Computed values

Q: What does r²SCAN on r²SCAN+rVV10 geometries give for a surface Ru atom (bonded to H and 9 Ru, and to Si of the adsorbate; 0.1 Å above the adsorbate-free surface's top heavy atom) beside intact adsorbed SiH2 on bare Ru(0001) (coverage 0.99 per nm²) (remark: partly dissociated, with a bond stretched by over 18%; at best metastable, as a reacted form is lower)?
A: The Bader charge on Ru in the ground state is -0.10 e and the final-state Bader charge of Ru, including the core-hole charge is -0.38 e.

Task: estimate the ωB97M(2)//PBE0-D3(BJ) result for the gas-phase reaction Al(NHMe)3 → AlH(NHMe)2 + HN=CH2 (remark: not checked against measurements).
Answer: ΔH‡ (298 K), one step 193.2 kJ/mol